First-principles data

| compound | symmetry | theory | computed minimum direct band gap [eV] | crystallographic density D$_x$ [g/cm^3] | energy above the convex hull of competing phases [meV atom⁻¹] | experiment |
|---|---|---|---|---|---|---|
| SnMnF$_6$ | R$\bar{3}$, #148 | HSE | 4.11 | 3.69 | -113 | density 3.98 g/cm³ (LiSbF6 type, pycnometry) |
| Ba$_2$GeTe$_4$ | Ama2, #40 | HSE | 1.61 | 5.09 | 17 | - |